Pt2GeO6 [C2/m] by r2SCAN+rVV10 -> electron effective mass m* (in-plane) 0.80 m0, n-type DOS effective mass 1.0 m0, effective density of states in the conduction band at room temperature 2.7e+19 per cm³, energy offset of the second conduction band from the first 1.40 eV, effective mass of a hole (m*_h) 2.4 m0, in-plane hole mass 1.7 m0
UScCl6 [C2/m] by r2SCAN+rVV10 -> electron effective mass m* (in-plane) 2.7 m0, n-type DOS effective mass 3.1 m0, effective density of states in the conduction band at room temperature 1.4e+20 per cm³, spacing of the two lowest conduction bands in the spin channel of the CBM 0.02 eV, effective mass of a hole (m*_h) 35 m0, in-plane hole mass 24 m0